Simulation summary

Ca3HfZr2N6 (C2/m)
functional: AM05
remark: doubtful: it includes the strain energy of another functional's geometry
ΔH_mix relative to CaHfN2 (R-3m) and CaZrN2 (R-3m): 0.894 meV/atom

monoclinic Ca3Hf2ZrN6 (C2/m, monoclinic)
functional: AM05
remark: doubtful: it includes the strain energy of another functional's geometry
ΔH_mix relative to CaHfN2 (R-3m) and CaZrN2 (R-3m): 0.898 meV/atom